Computed values

Crystal  Symmetry  System  Functional  Remark  Result
gaseous Cr(CO)5(PF3)⁻  -  doublet, anion of: pentacarbonyl(trifluorophosphine)chromium  ωB97X-D3(BJ)  -  max. Hirshfeld spin population per carbonyl ligand 0.01; Hirshfeld Nα − Nβ on the trifluorophosphine ligand 0.85
AlN(10-10), with one OH on each top Al and one H on each top N  -  band of the bend of NH bonded to three Al (the lower in wavenumber of 2 such; one mode per cell) at the reacting site before the step O-H* + HfCl4 → O-HfCl3* + HCl, 0.9 nm² cell  DFT (PBEsol)  -  harmonic wavenumber 914 1/cm
clean Ta(110)  -  Cl atom (bonded to 4 Ta of the surface) of reacted WCl5 (split into ClW (on Ta) and 4 × Cl (on Ta)), θ = 0.81 nm⁻²  r²SCAN ΔSCF on r²SCAN+rVV10 geometries  not checked against measurements; other products may be lower  Cl 2p3/2 binding energy shift relative to Cl bonded to H in gas-phase HCl (work function of the adsorbate-free surface added) -2.61 eV; Cl 2p3/2 BE shift, initial-state part (adsorbate-free surface WF added, reference: Cl bonded to H in gas-phase HCl) 1.65 eV; Cl 2p3/2 BE shift due to final-state effects, referenced to Cl bound to H in HCl vapor (WF of the adsorbate-free surface added to the BE) -4.26 eV
monoclinic HfO2  P21/c  Ca on Hf's site next to interstitial Li, charge 0, spin 1/2, about C1 symmetry, nucleus: Hf with 7 O at 2.04 to 2.24 Å, 3.43 Å from the atom with the most spin  HSE06 hybrid DFT  this charge is never the stable one; the isotropic part lacks core polarization  A_iso(¹⁷⁷Hf) -9.04 MHz; dipolar ¹⁷⁷Hf hyperfine coupling constant T (A∥ = a_iso + 2T) 0.38 MHz
cubic yttria  -  defect pair of N on the O site and Al on the Y site (N_O–Al_Y), charge +2, spin 1/2, on the Y site with 6 O at a mean 2.28 Å, about C1 symmetry, nucleus: O with 3 Y at 2.18 to 2.20 Å, 2.99 Å from the atom with the most spin  HSE06 hybrid DFT  -  ¹⁷O Fermi contact term -6.55 MHz; anisotropic ¹⁷O hyperfine coupling constant b (A∥ = a + 2b) -3.51 MHz; ¹⁷O quadrupolar coupling constant CQ 0.94 MHz; ηQ 0.34; spin-up minus spin-down electron count in the atom's Voronoi cell 0.020 electrons; integrated s spin density inside the atomic PAW sphere 0.001 electrons
the aqueous cleavage of the Si-Si bond of SiH2F-SiH3 (a cluster model of silicon) by F⁻  -  3 further explicit waters, etchant at 1 mol/L, associative path  PBE0-D3(BJ)/SMD//B3LYP-D4  this method missed its lab check; no saddle was found, so a constrained structure stands in for it  free energy of the Si–O bond-forming transition state TS3 relative to the isolated reactants at 25 °C 66.9 kJ mol⁻¹
short-circuited TiN(111)/wz-Al0.67Sc0.33N(0001)/TiN(111) heterostructure with each electrode terminated by its Ti plane  -  8 cation planes thick, ordered alloy with zigzag chains of the rarer cation, rock-salt TiN strained to fit the film, abrupt single-domain model, polarized from bottom to top, with one added N atom in the layer of cation plane 2 from the bottom, one per 55 Å², neutral cell  PBEsol on r²SCAN+rVV10 geometries  not checked against measurements; the electrode is strained by up to 5.6%  formation energy of the added N, relative to N2 at 0 K, uncorrected 1.45 eV
AlF2(H2O)–OAl(OH)2(H2O) + H3O⁺(aq) (Al–O acid hydrolysis, Al2O3 cluster model)  -  3 additional explicit water molecules, 1 M etchant, hydrolysis  r²SCAN-D4/SMD//B3LYP-D4  this method missed its lab check; includes the metal's uptake of water; the metal may hold too few waters; forms with a further bridge, which can be much lower, were left out  complexation free energy at 25 °C (reactant complex minus separated reactants) -52.4 kJ mol⁻¹; ΔG‡ (Al–O cleavage, 25 °C, vs. separated reactants) -12.7 kJ mol⁻¹; Gibbs free energy change from the separated reactants to the product complex at 25 °C -37.6 kJ mol⁻¹
indium aluminum phosphide (InAlP2)  P-4m2  Ti interstitial defect (Ti_i)  r²SCAN with HSE06 band edges  a lower state may be missing; a charge may not be stable  most positive stable charge state 4 e; lowest stable charge state q -1 e
InAs (F-43m) with N on 3.12% of the As sites (5.6×10²⁰ cm⁻³)  -  periodic array of neutral dopants, at the undoped r2SCAN+rVV10 lattice, no spin-orbit coupling  LAK on r²SCAN geometries  not checked against measurements  shift with doping of the lowest-lying state of the split conduction band minimum (CBM) -0.350 eV; spectral weight (split conduction band edge, lowest level) 80 %; energy of the second-lowest split conduction-band-edge level in the doped crystal relative to the undoped edge 0.765 eV; spectral weight of the first excited sublevel of the split conduction band minimum (CBM) 14 %
zirconium dioxide  P21/c  monoclinic baddeleyite phase, a < b < c, β = 99°, [001] tension, all other stress components relaxed  r2SCAN meta-GGA  -  ε_trans along [010] at ε_axial = +1% -0.4 %; ε_trans along [010] at ε_axial = +2.5% -1.1 %; ε_trans along [010] at ε_axial = +3.8% -1.5 %; ε_trans along [010] at ε_axial = +5% -1.8 %; ε_trans along [010] at ε_axial = +6.2% -2.2 %; ε_trans along [010] at ε_axial = +7.5% -2.6 %
a-InGaZnO (In:Ga:Zn = 1:2:1)  -  Zn atom (neighbours O at 1.92, 1.93 and 1.94 Å; H at 1.76 Å; nearest metal Zn at 3.12 Å; 1.76 Å from the defect) at an O vacancy holding two H (charge +2; as one H on metal and a hydroxyl; the missing O was bonded to 2 In, 1 Ga and 1 Zn; nearest metals Zn at 2.0 Å, In at 2.2 Å, In at 2.3 Å, Ga at 2.5 Å and In at 3.4 Å)  r2SCAN meta-GGA  not checked against measurements; a learned potential made the glass; without the cell's charged background, about 0.2 eV higher per unit of positive charge; with the core hole its sign may differ  initial-state zinc 1s core-electron binding energy minus its mean value in the film without defects 0.61 eV; defect-induced initial-state shift in the Zn 1s binding energy of the same atom 0.77 eV
the reaction Co(CH3C(O)CC(CH3)O)(acac)* → Co(acac)* + CH3C(O)CC(CH3)O* on Co/Si-terminated CoSi2(110)  -  acac: acetylacetonate  r²SCAN+rVV10//rev-vdW-DF2  this method puts whole depositions too far uphill; the surface itself rearranges  ΔE of reaction with adsorbates at infinite separation -1.98 eV
clean α-Al2O3(0001) slab  -  surface Al atom (bonded to 3 O, and to N of the adsorbate; 0.4 Å above the adsorbate-free surface's top heavy atom; Al-O 1.72 to 1.73 Å, Al-adsorbate N 1.99 Å) beside intact adsorbed Ta(NMe2)5, θ = 0.73 nm⁻²  PBEsol ΔSCF on r²SCAN+rVV10 geometries  its lab check passed, but had no case like this; partly dissociated, with a bond stretched by over 18%; at best metastable, as a reacted form is lower  Al 2p3/2 BE shift from the substrate signal -0.56 eV
a single Sb adatom at a B step (with a triangular microfacet) of Zn(0001)  -  -  RPBE  the same calculation in r2SCAN+rVV10 missed its lab check on barriers  Ea for hopping on the upper terrace 0.080 eV
WCl6 adsorbed on Si(100)-(2×1), with one OH and one H on each dimer, and every OH on the same side of the row  -  coverage 0.85 per nm², reacted: WHCl6 (with H from the surface, on Si)  rev-vdW-DF2//r²SCAN+rVV10  not checked against measurements; the surface is metastable, as it has a lower form; other products may be lower  reactive adsorption energy relative to the gas-phase molecule (negative = exothermic) -0.75 eV